Computed values

In experiments on Nb0.8Ru0.2 (alloy, Im-3m), the Debye temperature is 330 K.
Task: estimate the PET-OMat-S (machine-learned potential) result for rhombohedral Nb4Ru (space group R-3m).
Answer: elastic constant C44 77.29 GPa, highest zone-centre vibration of the computed cell 234.2 cm⁻¹, Poisson's ratio (Hill average) 0.355, longitudinal speed of sound in a polycrystal 5.547 km/s, transverse speed of sound in a polycrystal 2.632 km/s and elastic Debye temperature 340.9 K

Q: What does HISS give for trigonal Pb4CGe3 (space group P3m1) (remark: without LO-TO splitting)?
A: The highest zone-center phonon frequency is 480 cm⁻¹.